Task: estimate the DFT-r2SCAN result for RhW3Nb4 (space group Pmmm).
Answer: EFG V_zz (Rh) 7.31 ×10²¹ V/m² and Rh-site field-gradient asymmetry parameter 0.49

Q: What does DFT-r2SCAN give for LaMg2InSn (space group Cmcm)?
A: The interband part of Im ε(ω) at a photon energy of 3 eV is 14 and the interband part of Im ε(ω) at a photon energy of 5 eV is 5.0.

Q: What does DFT-r2SCAN give for MgP4 (space group P4_12_12)?
A: The EFG V_zz (Mg) is 1.97 ×10²¹ V/m², the Mg-site field-gradient asymmetry parameter is 0.03, the magnitude of C_Q(Mg) is 9.48 MHz and the position of the highest-frequency peak in the magnesium NQR spectrum is 2.84 MHz.

Q: What does DFT-r2SCAN give for Pt2SrGe2 (space group I4/mmm)?
A: The Sr 4d partial density of states at the Fermi level per eV per Sr atom is 0.42, the Pt 5d partial density of states at the Fermi level per eV per Pt atom is 0.36, the Ge 4s partial density of states at the Fermi level per eV per Ge atom is 0.053 and the Ge 4p partial density of states at the Fermi level per eV per Ge atom is 0.44.

Q: What does DFT-r2SCAN give for Nb2ZnSr6O12 (space group C2/m)?
A: The Zn 3d orbital occupancy per atom is 9.9, the centroid of the occupied Zn 3d PDOS (E_VBM = 0) is -4.29 eV, the Nb 4d orbital occupancy per atom is 2.6, the centroid of the occupied Nb 4d PDOS (E_VBM = 0) is -4.39 eV, the O 2p orbital occupancy per atom is 5.2 and the centroid of the occupied O 2p PDOS (E_VBM = 0) is -2.46 eV.

Task: estimate the r2SCAN+rVV10 result for Ba2In2Sb2P (space group P-1).
Answer: ratio of absorption cross-section to particle volume for a small sphere suspended in water at wavelengths of 400 to 700 nm 17 μm²/μm³ and ratio of absorption cross-section to particle volume for a small sphere suspended in water at wavelengths of 700 to 1350 nm 6.0 μm²/μm³

Q: What does r2SCAN+U+rVV10 give for MnLiRbI4 (space group I-4)?
A: The magnitude of C_Q(Li) is 0.024 MHz, the position of the highest-frequency peak in the lithium NQR spectrum is 0.012 MHz, the EFG V_zz (Mn) is 7.25 ×10²¹ V/m², the Mn-site field-gradient asymmetry parameter is 0.00, the magnitude of C_Q(Mn) is 57.8 MHz and the position of the highest-frequency peak in the manganese NQR spectrum is 17.3 MHz.

Q: What does r2SCAN+rVV10 give for VRbSe2 (space group Fddd)?
A: The band-gap shift per unit pressure is -29.0 meV/GPa, the theoretical band-gap deformation potential dE_g/d ln V is 0.51 eV, the theoretical direct-gap volume deformation potential a_V is 0.40 eV, the logarithmic derivative of the magnetic moment with respect to volume is 0.41 and the bulk modulus B is 17.7 GPa.